Computed values

At the DFT (r2SCAN) level, CuPt-ordered Ga0.5Al0.5As (temperature: 300, carriers: electrons, doping: 19) shows an effective phonon energy for polar optical scattering of 40 meV and a longitudinal elastic modulus (AMSET input) of 136 GPa.
At the DFT (r2SCAN) level, Sr5Au2O8 [I4/mmm] (temperature: 300, carriers: electrons, doping: 19) shows an effective phonon energy for polar optical scattering of 40 meV and a longitudinal elastic modulus (AMSET input) of 156 GPa.